formula; space group; system; functional; remark; result
Li2RuO3; C2/m; -; r²SCAN; -; "crystal elongation from the Wulff construction 1.03; dominant facet family's share of the equilibrium crystal shape (ECS) area 34.3 %; Wulff shape sphericity Ψ 0.89"
CdC6H9N9·3H2O; #9; -; G0W0 with the Bethe-Salpeter equation (from r2SCAN); -; "calculated optical band gap (G0W0-BSE) 5.89 eV; lowest G₀W₀-BSE excitation energy at Q = 0 5.91 eV; calculated excitonic binding energy entering the optical bandgap 1.85 eV"
Ag2HgGeSe2S2; Pc; (010) surface; r²SCAN; -; γ_surf 0.15 J/m²
yttrium titanium nitride Y4TiN4; #166; (10-14) surface; r²SCAN; -; vacuum work function 2.90 eV
(3 0 2) Zn2GeSiN4 surface; #4; -; r²SCAN; may be polar; γ_surf 2.13 J/m²
zirconium tin oxide Zr26SnO54; #166; -; r²SCAN; -; calculated bandgap 3.87 eV
Ba2Sc2O5; Pbam; interstitial H; r²SCAN; -; "binding energy of a single interstitial H atom -1.31 eV; V(host + one H atom) − V(host) 8.3 Å3; net cell magnetic moment change ΔM for one added H atom 1 Bohr magnetons"
magnesium cadmium tin arsenide MgCdSn2As4; #82; (1 0 0) surface; r²SCAN; -; γ_surf 0.66 J/m²
cubic perovskite SrTaO3; #221; -; r²SCAN; -; "ρ 8.02 g/cm³; energy above the convex hull of competing phases 74 meV per atom; E_coh 6.78 eV per atom; DOS at the Fermi level 0.22 per eV per atom"
yttrium indium nitride Y4InN3; #194; (10-12) surface; r²SCAN; -; vacuum work function 2.85 eV
Zr2Mn3Ir intermetallic; #166; (01-12) surface; r²SCAN; -; γ_surf 2.14 J/m²
zinc beryllium telluride ZnBe3Te4; #121; -; r²SCAN; -; formation energy -0.48 eV per atom
C6H8N4; #14; -; r²SCAN; -; "ρ 1.30 g/cm³; energy above the convex hull of competing phases 126 meV per atom; E_coh 4.72 eV per atom"
Ra4Ti3O10; Fmm2; -; r²SCAN; -; net magnetization 0.00 Bohr magnetons per atom
Y2(SeO4)3; #60; -; HSE06; -; formation energy -1.67 eV per atom
Zr5GaSn3 intermetallic; #193; (0001) surface; r²SCAN; -; γ_surf 1.70 J/m²